Computed values

[PBEsol ΔSCF on r2SCAN+rVV10 geometries] amorphous HfO2 with 6.7 OH per nm², surface Hf atom (bonded to 6 O, and to N of the adsorbate; 3.0 Å below the adsorbate-free surface's top heavy atom) beside the adsorbed product of the step O-H* + Hf(NMe2)4 → O-Hf(NMe2)3* + HNMe2, coverage 0.84 per nm² (remark: its lab check passed, but had no case like this; one small patch, and a learned potential made the glass; the product may have lower forms; less sure for a transition metal in a compound): Hf 4f7/2 chemical shift referenced to the substrate's own Hf 4f7/2 line = 0.47 eV
[r2SCAN ΔSCF on r2SCAN+rVV10 geometries] α-cristobalite SiO2(101) surface with 4.9 single silanol groups per nm², Hf atom (in Cl3H2HfO3Zr; bonded to 3 O, and to 2 O of the surface) of the adsorbed product of the step Hf-O-H* + ZrCl4 → Hf-O-ZrCl3* + HCl (earlier: HfCl4 binds at O-H and loses Cl as HCl, then H2O replaces the grafted group's Cl with OH, releasing HCl (three times)), coverage 0.61 per nm² (remark: not checked against measurements; the product may have lower forms; less sure for a transition metal in a compound): shift in Hf 4f7/2 core ionisation energy relative to hafnium attached to 4 Cl in HfCl4 gas = -1.15 eV, initial-state part of BE(Hf 4f7/2) − BE(4f7/2 of Hf bonded to 4 Cl in HfCl4 gas) = -0.78 eV, final-state contribution to the Hf 4f7/2 core-level shift relative to Hf bonded to 4 Cl in gas-phase HfCl4 = -0.37 eV
[HSE06 ΔSCF on r2SCAN+rVV10 geometries] amorphous Al2O3 with 7.2 OH per nm², Hf atom (in C12H33HfN4; bonded to 4 N, and to O of the surface) of reacted Hf(NEtMe)4 (turned into C12H33HfN4 (with H from the slab, on O)), coverage 0.45 per nm² (remark: not checked against measurements; one small patch, and a learned potential made the glass; the surface is metastable, as it has a lower form; other products may be lower; less sure for a transition metal in a compound): Hf 4f7/2 core-level shift (CLS) referenced to Hf coordinated by 4 N in the free Hf(NEtMe)4 molecule = 0.65 eV
[r2SCAN ΔSCF on r2SCAN+rVV10 geometries] clean amorphous InGaZnO4, Hf atom (bonded to 4 N, and to 2 O of the surface) of intact adsorbed Hf(NMe2)4, coverage 0.86 per nm² (remark: not checked against measurements; one small patch, and a learned potential made the glass; partly dissociated, with a bond stretched by over 18%; less sure for a transition metal in a compound): ΔBE(Hf 4f7/2) vs. Hf bound to 4 N in Hf(NMe2)4(g) = 2.11 eV, initial-state part of the Hf 4f7/2 shift (relative to Hf bonded to 4 N in gaseous Hf(NMe2)4) = 3.03 eV, final-state (screening) part of the Hf 4f7/2 shift (relative to Hf bonded to 4 N in gaseous Hf(NMe2)4) = -0.92 eV